Calculated properties

| Formula | Symmetry | Case | Method | Calculated band gap [eV] |
|---|---|---|---|---|
| CsTlTaSI5 | Imm2 | - | HSE06 hybrid DFT | 1.88 |
| Al1 In1 Mg1 O4 | Imma | - | HSE06 hybrid DFT | 4.39 |
| Au2 P1 Rb1 S4 | I222 | using the RbAu2PSe4 cell parameters | HSE06 hybrid DFT | 2.63 |
| H1 I2 Rb1 | I4/mcm | - | EV93 | 3.97 |